Calculated properties

| compound | space group | method | remark | result |
|---|---|---|---|---|
| UAc₂O₆ | No. 71 | r²SCAN | - | energy of formation -3.62 eV/atom |
| La5Pd | Cmmm | r²SCAN | - | reflectance (450 nm) 63 %; reflectance (550 nm) 69 %; reflectance (633 nm) 68 %; reflectance (650 nm) 68 % |
| B19 IrW | No. 51 | r²SCAN | - | interband ε2 (0.5 eV) 17; interband ε2 (0.75 eV) 16; interband ε2 (1 eV) 19; interband ε2 (1.25 eV) 21; interband ε2 (1.5 eV) 21; interband ε2 (2 eV) 18 |
| Ga₂FeSe₄ | No. 82 | r²SCAN | - | electron density of states mass 3.7 m_e; effective density of conduction states at 300 K 1.8e+20 per cm³; distance to the next conduction band of its spin 0.39 eV; hole mass 4.8 m_e; hole density of states mass 8.1 m_e; effective density of valence states at 300 K 5.8e+20 per cm³ |
| La₂PH₂I | No. 164 | r²SCAN | - | hole mass (in the ab plane) 0.32 m_e |
| AgNbHf₂ | No. 123 | r²SCAN | elastically unstable | density 11.7 g/cm³ |
| CuLaSrSe₃ | No. 63 | r2SCAN+rVV10 | - | nearest neighbours (Cu–Se) 2.45 Å; nearest neighbours (La–Se) 2.97 Å; nearest neighbours (Sr–Se) 3.12 Å |
| AgSnTeO6 | C2/c | r²SCAN | - | elastic constant (C11) 249 GPa; elastic constant (C12) 123 GPa; elastic constant (C13) 55.3 GPa; elastic constant (C22) 212 GPa; elastic constant (C23) 38.0 GPa; elastic constant (C33) 104 GPa |
| HfZnBa₂Te₅ | No. 36 | r2SCAN+rVV10 | - | band centre from the valence band top (filled shells, Te 5s) -10.57 eV; electrons per atom (filled shells, Te 5p) 5.0; band centre from the valence band top (filled shells, Te 5p) -2.08 eV |
| PdCuCl₆ | No. 12 | HSE | - | sizes of the largest moments within atomic spheres (Cu) 0.66 μB |
| InMnCaCl₅ | No. 15 | r2SCAN+U+rVV10 shifted to the HSE06 gap | - | refractive index at 589 nm (at 17° from c) 1.82; refractive index at 589 nm (at 39° from a) 1.85; refractive index at 589 nm (along b) 1.86 |
| C₈H₉ClN₄O | No. 2 | r2SCAN+rVV10 | - | electrons per atom (filled shells, N 2p) 3.8; band centre from the valence band top (filled shells, N 2p) -5.50 eV; electrons per atom (filled shells, Cl 3p) 5.7; band centre from the valence band top (filled shells, Cl 3p) -1.20 eV |
| thallous chloroplatinate (Tl₂PtCl₆) | No. 225 | r2SCAN+rVV10 | - | band centre from the valence band top (filled shells, Cl 3p) -2.06 eV |
| PuCuTlSe₂S | No. 11 | r2SCAN+rVV10 | - | states at the Fermi level per eV per atom of its element (S 3p) 0.019 |
| MgAg6Al | P4/mmm | r²SCAN | - | shear modulus 28.3 GPa; Young's modulus 77.5 GPa; Poisson ratio 0.37; density 8.51 g/cm³; hydrostatic bulk modulus 99.2 GPa; universal anisotropy index 3.4 |
| Ag5Au6Ga | Cmmm | r²SCAN | - | permittivity at 633 nm (ε1) -16; permittivity at 633 nm (ε2) 4.9 |